Computed values

* Mo2IrB2 in Pnnm: DFT (r2SCAN) total magnetic moment per atom 0.00 μ_B/atom
* Mg2Si in Fm-3m: a model fitted to full electron-phonon transport (PBEsol, on bands fitted to HSE06's) optimal orientation-averaged n-type S²σ from a model fitted to full e-ph matrix elements 27 μW/(cm K²)
* cubic Ca2Si: hybrid DFT (HSE06) computed Eg 1.02 eV [measured: Ca2Si (Pnma): band gap 0.9 eV (298 K)]
* Ru2FeSn in Fm-3m, (110) surface: DFT (r2SCAN) surface energy per unit area 2.02 J/m^2